According to DFT (PBEsol), a neutral N vacancy defect (Vac_N) (site 4 of 4) in alpha-Si3N4 (28-atom cell) has a total spin magnetic moment of the cell of 1 μ_B and a maximum atom-resolved spin moment of 0.053 μ_B.
According to DFT (PBEsol), the (100) surface of orthorhombic LaGaO3 (Pnma) (11.0 Å film) has an ionisation energy of 6.00 eV.
At the r2SCAN meta-GGA level, a neutral Zr interstitial in ZrWN2 (P-6m2) (32-atom cell) shows an electronic DOS in a window of about ±0.4 eV centered on the Fermi energy of 0.376 states/eV per atom.
According to r2SCAN+D3(BJ), SnHfS4 (#156) has a calculated widest gap in the density of states around E_F of 1.502 eV and a calculated HOMO-LUMO gap of 1.502 eV.
According to DFT-LDA, Ge substituting for As in CuAu-ordered GaAlAs2 (P-4m2) (1 in 16) (remark: doubtful) has a substitution energy E_sub of 1.44 eV.
According to DFT (PBE), NbTa2C2Si (110) (#107) (8.7 Å film) has an E_vac − E_F of 4.27 eV.
At the DFT (PBEsol) level, KLaTi2O6 (I-42m) (remark: doubtful) shows a hole effective mass (harmonic mean over directions) of 1.169 m0.
According to DFT (PBEsol), KF (001) (#225) (13.5 Å film) has an E_surf of 0.19 J m⁻².
According to PET-OMat-S+D3(BJ) (machine-learned potential), ZnCdSeS (#24) has a formation energy from the elements of -0.67 eV atom⁻¹.
According to DFT (PBEsol), a P atom occupying an O lattice site (P_O) (site 2 of 3) in Al2O3 (#160) (1 in 21) has a substitution energy E_sub of 8.64 eV.
At the DFT-LDA level, Mo2Te3S (#8) shows a calculated energy band gap of 0.57 eV.
According to RPBE, a neutral Hf-on-Li antisite (Hf_Li) in InRh4Hf2Li (#166) (32-atom cell, from the pure elements) (remark: doubtful: it includes the strain energy of another functional's geometry) has a formation enthalpy of 0.27 eV.